Within PBE+D3(BJ), AuSO3 (P21/m) (remark: doubtful: the gap is so narrow that the bands may be inverted) is found to have a CBM effective mass of 0.54 m₀. Within DFT (PBEsol), Al4Ga3YN8 (Cm) is found to have a CBM effective mass of 0.25 m₀.